Computed values

| Formula | Symmetry | System | Theory | Remark | ΔE_sub [eV] |
|---|---|---|---|---|---|
| copper metasilicate | #51 | substitutional As on the O site (2-fold site), on 1 of 24 sublattice sites | r²SCAN+D3(BJ) | not the ground state | 6.04 |
| Sn4Ge4S3Se5 | Pm | Te substituting for S (site 2 of 3), 1 in 6 | HSE06 | doubtful: it includes the strain energy of another functional's geometry | 0.38 |
| Bi3TeS2 | P-3m1 | Se substituting for S (6-fold site), 1 in 12 | r²SCAN+rVV10 | - | 0.15 |
| BaPtGa2 | R-3m | Y substituting for Ba, 1 in 8 | r²SCAN | - | 0.21 |
| arsenic triselenide | #12 | substitutional Rh on the As site (6-fold site), on 1 of 12 sublattice sites | SCAN+rVV10 | doubtful: it includes the strain energy of another functional's geometry | -1.01 |
| Al3Sc12Ti | #123 | substitutional La on the Sc site (site 1 of 5), on 1 of 24 sublattice sites | PET-OMAD-S (machine-learned potential) | - | 0.44 |
| Au3Sb2 | #72 | substitutional As on the Sb site, on 1 of 12 sublattice sites | PET-MAD-S 1.6 (machine-learned potential) | - | 0.37 |
| BrCuH6N2 | #15 | substitutional Zn on the Cu site, on 1 of 4 sublattice sites | rVV10 | - | 1.08 |
| chalcopyrite ZnSnAs2 | I-42d | Ga substituting for Zn, 1 in 8 | AM05 | doubtful: it includes the strain energy of another functional's geometry | 0.04 |
| Cd4Se2Te3Zn | #5 | substitutional I on the Te site (site 3 of 3), on 1 of 9 sublattice sites | PET-OMat-S+D3(BJ) (machine-learned potential) | - | 0.06 |
| InNb3 | #123 | substitutional Hg on the In site, on 1 of 8 sublattice sites | r²SCAN | - | 0.50 |
| AlInP2 | #39 | substitutional Sn on the In site (site 1 of 2), on 1 of 8 sublattice sites | PBEsol | doubtful | 1.01 |
| wolframite-type indium vanadate | - | substitutional Re on the In site, on 1 of 4 sublattice sites | TPSS | doubtful: it includes the strain energy of another functional's geometry | 1.51 |
| Al4BaZn3 | #123 | substitutional Sn on the Al site, on 1 of 16 sublattice sites | r²SCAN+rVV10+SOC | doubtful | -0.06 |
| beta-molybdenum disilicide | - | substitutional Mg on the Si site, on 1 of 18 sublattice sites | LDA | doubtful: it includes the strain energy of another functional's geometry | 0.95 |
| La4AgZn2Al | R-3m | Sn substituting for Al, 1 in 4 | LDA | doubtful: it includes the strain energy of another functional's geometry | -0.77 |
| orthorhombic AsCu3S4 | - | substitutional Se on the As site, on 1 of 4 sublattice sites | PBEsol | - | 1.23 |
| alpha-Ga2O3 | R-3c | Au substituting for Ga, 1 in 16 | MACE-MPA-0+D3(BJ) (machine-learned potential) | - | 6.67 |
| β-CCuNS | #186 | substitutional B on the Cu site, on 1 of 8 sublattice sites | r²SCAN+rVV10 | - | 3.79 |
| layered lithium niobite | - | substitutional Se on the O site, on 1 of 16 sublattice sites | r²SCAN+rVV10 | - | 5.37 |
| NiV7 | #139 | substitutional Co on the Ni site, on 1 of 4 sublattice sites | HSE06 | doubtful: it includes the strain energy of another functional's geometry | 0.10 |
| pyrite-type tin dioxide | #205 | substitutional P on the O site, on 1 of 16 sublattice sites | r²SCAN | - | 6.19 |
| γ-MoC | P-6m2 | Au substituting for Mo, 1 in 18 | PBEsol | - | 5.00 |
| pyrochlore calcium pyrotantalate | - | substitutional Se on the O site (next to 2 Ta), on 1 of 28 sublattice sites | LDA | doubtful: it includes the strain energy of another functional's geometry | 6.39 |
| Nb10Si7 | #162 | substitutional As on the Si site (6-fold site), on 1 of 14 sublattice sites | HSE06 | - | -0.02 |
| OP3S4Sc8 | #166 | substitutional As on the P site, on 1 of 6 sublattice sites | HSE06 | - | 0.57 |
| Ge3Si2Sn3 | #25 | substitutional C on the Si site (next to 2 Ge and 2 Sn), on 1 of 8 sublattice sites | LDA | doubtful: it includes the strain energy of another functional's geometry | 2.69 |
| monoclinic arsenic telluride | - | substitutional Ga on the Te site (site 1 of 3), on 1 of 18 sublattice sites | mBEEF | doubtful: it includes the strain energy of another functional's geometry | 1.17 |
| Al3Cu2 | #164 | substitutional Ni on the Al site (11-fold site), on 1 of 18 sublattice sites | r²SCAN | doubtful | -0.68 |
| CuGe2PtSr | #119 | substitutional Bi on the Ge site, on 1 of 10 sublattice sites | PET-MAD-S 1.6 (machine-learned potential) | - | 0.24 |
| BiPdSe | #198 | substitutional Pt on the Pd site, on 1 of 8 sublattice sites | r²SCAN | - | 0.00 |
| AlMg6Zn | #187 | substitutional Sn on the Al site, on 1 of 6 sublattice sites | r²SCAN+SOC | doubtful: it includes the strain energy of another functional's geometry | -0.34 |